Calculated properties

Calculations on the gas-phase oxidative addition TaHCp2 + N2H4 → TaH(NH2)2Cp2 with ωB97X-D3(BJ) yield a triplet-path TS entropy, step 2 of 2, at 298 K and 1 bar with respect to infinitely separated reactants of -158.8 J/(mol K) and a ΔZPE‡ of step 2 of 2, triplet, vs. separated reactants of -10.4 kJ mol⁻¹.
With ωB97M-V//ωB97X-D3(BJ), we obtain for gaseous Ga(NH2)(NHtBu)2 (name: amidobis(tert-butylamido)gallium) a N 2p character of the orbital vacated on vertical ionization of 83 %, a C 2p character of the orbital vacated on vertical ionization of 10 % and a root-mean-square radius of the orbital emptied on vertical ionisation of 2.0 Å.
With DD-PBE0 on HSE06 geometries, we obtain for Ga_{Al}–V_{N} in wurtzite aluminium nitride (charge +2, spin 1/2, about Cs symmetry, nucleus: Ga with 3 N at 1.89 to 1.90 Å, part of the defect and with the most spin) a C_Q(⁶⁹Ga) of 73.7 MHz and a local spin population from Voronoi analysis of 0.220 electrons.
Calculations on Al on Zr's site next to C on O's site in monoclinic ZrO2 [P21/c] (charge +2, spin 1/2, on the O site with 3 Zr at a mean 2.09 Å, about C1 symmetry, nucleus: Zr with 6 O at 2.02 to 2.29 Å and 1 C at 2.63 Å, 2.63 Å from the atom with the most spin) with r²SCAN on HSE06 geometries (remark: the isotropic part is numerically unsure by about 3 MHz; the isotropic part lacks core polarization; in a test radical the isotropic part was over 25% off the all-electron value) yield a ⁹¹Zr Fermi contact term A_iso of 7.00 MHz.
Calculations on the recoil ejection of Cl from the surface of Si(110) with an on-top H monolayer (one per top Si) plus an additional 4.8 HCl per nm² (kick along the outward normal to the Cl atom, which has 1 Cl-Si bond to the surface and is outermost, 1.25 nm² cell at 0 K, one trajectory after a recoil of 4.766 eV, the departing fragment being the kicked atoms with any ligands that hung on them, less any that have broken away) with r²SCAN molecular dynamics yield a m_sph of the departing fragment at t = 10.27 fs of 0.00 μ_B, a m_sph of the departing fragment at t = 22.5 fs of 0.00 μ_B, a m_sph of the departing fragment at t = 37.9 fs of 0.00 μ_B, a m_sph of the departing fragment at t = 62.1 fs of 0.00 μ_B, a m_sph of the departing fragment at t = 106.1 fs of 0.03 μ_B and a m_sph of the departing fragment at t = 178.22 fs of 0.06 μ_B.
With binary-encounter-Bethe (BEB) theory on G0W0 levels//ωB97X-D3(BJ), we obtain for gaseous GeMe3(SiMe3) (name: trimethyl(trimethylsilyl)germane) (remark: not checked against measurements) a total EI cross section (70 eV) of 27.3 Å², a total EI cross section (100 eV) of 25.9 Å², a total EI cross section (200 eV) of 19.8 Å², a total EI cross section (500 eV) of 11.3 Å² and a total EI cross section (1000 eV) of 6.74 Å².
Calculations on the recoil ejection of F from the surface of surface of amorphous HfO2, initially bare, with 0.8 HF per nm² added (F atom 0.21 Å below the topmost atom, with 1 F-Hf bond to the surface, recoil along the outward surface normal, 1.19 nm² cell, 0 K) with RPBE on r²SCAN geometries (remark: not checked against measurements; a learned potential made the glass) yield a rigid dissociation energy for loss of neutral F (no atoms relaxed) of 6.94 eV.
With DFT-r2SCAN, we obtain for an O atom (bonded to 3 In; 3.29 Å from the defect) at an O vacancy holding one H (charge +1; as H on metal; the missing O was bonded to 1 In and 2 Ga; nearest metals Ga at 1.9 Å, Ga at 2.2 Å, In at 2.8 Å, In at 3.4 Å and In at 3.5 Å) in amorphous indium gallium zinc oxide with an atomic ratio of In:Ga:Zn = 3:1:1 (remark: such values missed their lab check; a learned potential made the glass) a C_Q(¹⁷O) of 4.69 MHz and an asymmetry η_Q of the quadrupole coupling tensor of 0.46.
Calculations on an O vacancy with added F near the interface of amorphous Al2O3 on SnO(001) (distance from interface 1 into the SnO: 2.7 Å) with TASK (remark: one site in one model; one charge is only metastable; its depth differs with its charge; the same calculation in HSE06 missed its lab check) yield an energy of the +1/0 transition level relative to the valence-band edge of SnO of 0.70 eV, an energy of the +1/-1 transition level relative to the valence-band edge of SnO of 0.66 eV and an energy of the 0/-1 transition level relative to the valence-band edge of SnO of 0.61 eV.
With DFT-r2SCAN, we obtain for an O atom (bonded to 3 Ga; 2.68 Å from the defect) at an O vacancy (charge +2; the missing O was bonded to 4 Ga; nearest metals Ga at 2.2 Å, Ga at 2.3 Å, Ga at 3.1 Å, Ga at 3.1 Å and Ga at 3.1 Å) in a-In-Ga-O (cation ratio In:Ga = 1:5) (remark: such values missed their lab check; a learned potential made the glass; includes a lasting rearrangement of the glass) a C_Q(¹⁷O) of 5.55 MHz and an asymmetry η_Q of the quadrupole coupling tensor of 0.31.
With DFT-r2SCAN, we obtain for an O atom (bonded to 2 In and 1 Ga; 3.43 Å from the defect) at an O vacancy holding one H (charge -1; as H on metal; the missing O was bonded to 2 In and 1 Ga; nearest metals Ga at 1.9 Å, In at 2.3 Å, In at 2.3 Å, In at 3.3 Å and In at 3.5 Å) in amorphous indium gallium zinc oxide with an atomic ratio of In:Ga:Zn = 3:2:1 (remark: such values missed their lab check; a learned potential made the glass; it may ionize in a larger cell; metals trap two of the electrons, and in HSE06 such forms are almost never as stable as charge +1) a C_Q(¹⁷O) of 4.81 MHz and an asymmetry η_Q of the quadrupole coupling tensor of 0.20.
With r²SCAN+rVV10, we obtain for a 3-atom Co cluster on the bare, p(2×2)-reconstructed Ge(100) surface with buckled dimers (putative ground state, reactive adsorption included) (remark: an atom lies within the surface; it reacts with the surface, and a lower structure may well be missing) an overall charge state of the cluster from Bader charge analysis of -0.35 e and a Hirshfeld-partitioned net spin moment on the supported cluster of 2.1 μ_B.
Calculations on the band of the antisymmetric deformation of CH3 bonded to Si (4 modes per cell) at the reacting site after the step O-H* + SiMe3(OMe) → O-SiMe2(OMe)* + CH4 on amorphous SiO2 with a surface OH density of 4.1 nm⁻² (cell area 1.5 nm²) with r²SCAN+rVV10 (remark: such values missed their lab check in r2SCAN+rVV10; one small patch, and a learned potential made the glass; the product may have lower forms) yield an ω_harm (intensity-weighted mean) of 1445 cm^-1 and a harmonic frequency with H replaced by D of 1042 cm^-1.
With DFT-HSE06, we obtain for As_{N}–Fe_{Ga} in wurtzite gallium mononitride [P63mc] (charge +2, spin 5/2, about Cs symmetry, nucleus: Ga with 4 N at 1.93 to 1.96 Å, 3.27 Å from the atom with the most spin, mean of 4 alike) (remark: a state with opposed spins is lower; not HSE06's ground state) a C_Q(⁶⁹Ga) of -8.23 MHz, an asymmetry of the EFG tensor of 0.52, a local spin population from Voronoi analysis of 0.010 electrons, a N_s↑ − N_s↓ in the atom's PAW sphere of 0.002 electrons, a p-projected spin magnetization within the atom's PAW sphere of 0.005 electrons and a d-projected spin magnetization within the atom's PAW sphere of 0.004 electrons.
Calculations on O bound to the Ta vacancy in TiTaN2 [I41/amd] with DFT-r2SCAN (remark: not checked against measurements; the real crystal is probably full of vacancies, unlike this ideal one; the lone vacancy reconstructs, with one Ti atom moved from its own site to a site of Ta) yield a log10 of the vacancy concentration per host atom required to trap 50% of the O at 100 °C of -11.2, a log10 of the vacancy concentration per host atom required to trap 50% of the O at 400 °C of -6.4 and a log10 of the vacancy concentration per host atom required to trap 50% of the O at 800 °C of -4.2.
With DFT-r2SCAN, we obtain for an O atom (bonded to 3 In and 1 Zn; to 2 In and 1 Zn without the defect; 2.50 Å from the defect) at interstitial H (charge -1; as H on metal; nearest metals In at 1.9 Å, In at 2.0 Å, Zn at 2.3 Å, Zn at 2.8 Å and In at 3.2 Å) in amorphous indium gallium zinc oxide with an atomic ratio of In:Ga:Zn = 3:1:2 (remark: not checked against measurements; a learned potential made the glass; usually not the lowest form at this charge; without the cell's charged background, about 0.2 eV higher per unit of positive charge; with the core hole its sign may differ) an initial-state contribution to the O 1s binding energy shift from the average over O atoms in the defect-free film of -0.37 eV and an initial-state O 1s core-level shift (CLS) from the same atom's binding energy in the pristine structure of -0.41 eV.
Calculations on hydrogen interstitial migration in Ta4N3 [I4/mmm] ((001) in-plane diffusion, highest-lying saddle configuration, hydrogen neighboured by 2 Ta and 1 N) with DFT-r2SCAN yield a vibrational quantum of H for the lower of two modes orthogonal to the reaction coordinate (rigid host) of 144 meV and a vibrational quantum of H for the higher of two modes orthogonal to the reaction coordinate (rigid host) of 294 meV.
With LAK on r²SCAN geometries, we obtain for an O atom (bonded to 2 In and 2 Ga; 3.71 Å from the defect) at an O vacancy holding one H (charge -1; as H on metal; the missing O was bonded to 3 Ga; nearest metals Ga at 1.7 Å, Ga at 2.0 Å, Ga at 2.2 Å, Ga at 3.0 Å and Zn at 3.3 Å) in amorphous InGaZnO4 generated with a cooling rate of 3 K/ps (remark: such values missed their lab check; a learned potential made the glass; metals trap two of the electrons, and in HSE06 such forms are almost never as stable as charge +1) a C_Q(¹⁷O) of 2.83 MHz.
Calculations on a shorted capacitor of tetragonal (P4mm) KNbO3 (001) between Pt(001) electrodes (16 cation planes thick, ending in NbO2 below and KO above, fcc Pt strained to fit the film, abrupt single-domain model, polarized toward the top interface, reached by spontaneous reversal from the opposite polarity) with RPBE on r²SCAN+rVV10 geometries (remark: the same calculation in HSE06 missed its lab check; a band edge is near the Fermi level in r2SCAN+rVV10, so carriers may spill into the film) yield an electron barrier Φ_e at the interface with negative bound polarization charge of -0.04 eV, a Φ_n (P pointing toward the interface) of -0.01 eV, a φ_Bp at the interface where P points from the electrode into the film of 1.69 eV and a depth of the valence-band maximum below the electrode Fermi level (P toward the interface) of 1.65 eV.
Calculations on an unsupported (101) thin film of I41/amd anatase TiO2 with a thickness of 6 metal-atom layers (2×1 cell, bare, 2 La_Ti + 1 V_O per 39 Å² cell, dopants in the second cation layer) with r²SCAN+rVV10 (remark: not checked against measurements) yield an avg. effective CN of La of 5.9, a mean distance from La to its bonded neighbours of 2.429 Å, a mean Bader charge q_B of lanthanum of 2.23 e, a La–La nearest-neighbour separation of 3.94 Å, a minimum distance r_min from La to the O vacancy site of 2.18 Å and an average change in bond vectors far from the dopants of 0.04 Å.
Calculations on a substitutional chlorine impurity (Cl_O) in an amorphous oxide of Ga and Zn in the atomic ratio 2:1 (site: O, original bonds: O–Ga 1.83 Å, O–Ga 1.84 Å, O–Zn 2.02 Å) with HISS (remark: a learned potential made the glass; not checked against measurements; one site in one model; one of its charges may have a lower form; includes a lasting rearrangement of the glass) yield an E_CBM - E(+/-) of 0.24 eV.
With transition-state theory on RPBE with r²SCAN+rVV10's prefactor, we obtain for a single Sb adatom on Al(110) (remark: the same calculation in r2SCAN+rVV10 missed its lab check on barriers) a jump rate per path in the next-easiest direction after the easiest at 25 °C of 24 s⁻¹, a jump rate per path in the next-easiest direction after the easiest at 100 °C of 3400 s⁻¹, a jump rate per path in the next-easiest direction after the easiest at 250 °C of 990000 s⁻¹ and a jump rate per path in the next-easiest direction after the easiest at 400 °C of 2.3e+07 s⁻¹.
Calculations on the reaction Al(OH)* + F* + H2O(g) → Al(OH)2* + HF(g) at a top Al atom (originally bonded to 6 F) on (01-12) surface of α-AlF3 at its hexacoordinate site (1.92 nm² surface cell) with RPBE//r²SCAN+rVV10 (remark: not checked against measurements) yield a reaction energy for uptake of the ligand of 0.22 eV.
With HSE06 on r²SCAN geometries, we obtain for one impact of a neutral 25 eV H atom on bare MgO(100) (incident along the normal, on a line that passes 1.09 Å from O at the top and 1.11 Å from Mg at the top, slab at 0 K, at the moment of the greatest force on the projectile) (remark: not checked against measurements; one trajectory, not a mean) a potential energy referenced to the undisturbed surface and a distant projectile of 16.99 eV.
With r²SCAN+rVV10 with HSE06 band edges, we obtain for Ag on Al's site in In3AlAs4 [P-43m] (an ordered alloy) (remark: spin-orbit coupling matters here, and is left out; less sure for a partly filled d or f shell) an E(-/2-) - E_VBM of 0.58 eV and an E_CBM - E(-/2-) of 0.46 eV.
With PBEsol on r²SCAN geometries, we obtain for beryllium impurity atoms dissolved in dipalladium silicide [P-62m] (rich limits from the elemental reference phases or the onset of spontaneous vacancy formation, neglecting secondary compound phases) (remark: the same calculation in r2SCAN missed its lab check; this route is in doubt) an equilibrium activation energy Q for diffusion via Pd vacancies in the Pd-rich limit, measured from its lowest-energy site of 5.10 eV and an equilibrium activation energy for diffusion by the Pd vacancy mechanism, relative to its most stable site (Si-rich limit) of 1.56 eV.
With r²SCAN on HSE06 geometries, we obtain for Al_{Si}–P_{Si} in zircon-type hafnium(IV) silicate (charge -1, spin 1/2, about C1 symmetry, nucleus: Si with 4 O at 1.62 to 1.63 Å, 5.5 Å from the atom with the most spin) (remark: this charge is never the stable one) a local spin population from Voronoi analysis of 0.001 electrons.
With r²SCAN+rVV10, we obtain for the band of the wag of H bonded to Ru and Si (2 modes per cell) at the reacting site before the step SiH2Cl* → SiH2* + Cl* (earlier: SiH2Cl2 dissociates at its bond to Cl) on bare (0001)-oriented Ru (cell area 1.0 nm²) (remark: such values missed their lab check in r2SCAN+rVV10; two H had left the Si atom beforehand, which the equation doesn't show) an ω_harm (intensity-weighted mean) of 388 cm^-1 and a harmonic frequency with H replaced by D of 280 cm^-1.
Calculations on the reaction SiH2I2* → SiH2I* + I* on Si-terminated Mo3Si(110) precovered with 3.7 N(CH3)2 per nm² (1.35 nm² cell) with optB88-vdW//rev-vdW-DF2 (remark: not checked against measurements; the layer rearranges into a higher form than its reference, and a lower one may exist; the search may have missed a lower arrangement of the layer) yield a reaction energy for separately adsorbed reactants and products of -0.70 eV.
With rev-vdW-DF2, we obtain for CH2OH coadsorbed with EtCp on Ir(211) (EtCp preadsorbed at 1.6 nm⁻²) (surface cell area 1.82 nm²) (remark: this method missed its lab check on clean surfaces) a formation energy relative to CH4(g), H2O(g) and H2(g) of 0.46 eV.
With r²SCAN+rVV10, we obtain for the band of the scissor of NH2 bonded to Hf (mixed with the scissor of NH2 bonded to Si; one mode per cell) at the reacting site before the step N-Hf(NH2)(NMe2)2* + NH3 → N-Hf(NH2)2(NMe2)* + HNMe2 (earlier: Hf(NMe2)4 binds at N-H and loses NMe2 as HNMe2, then NH3 replaces the grafted group's NMe2 with NH2, releasing HNMe2) on β-Si3N4(0001) with surface densities of 6.0 nm⁻² for NH2 and 6.0 nm⁻² for NH (cell area 1.5 nm²) (remark: such values missed their lab check in r2SCAN+rVV10) a harmonic frequency of 1549 cm^-1 and a harmonic frequency with H replaced by D of 1155 cm^-1.
Calculations on CH3I adsorbed on Pt(111) with optB88-vdW//rev-vdW-DF2 (remark: the same calculation in rev-vdW-DF2 missed its lab check on binding energies) yield a harmonic free energy of adsorption at 10 Pa and 200 °C of 0.07 eV, a harmonic free energy of adsorption at 10 Pa and 300 °C of 0.29 eV and a harmonic free energy of adsorption at 10 Pa and 400 °C of 0.52 eV.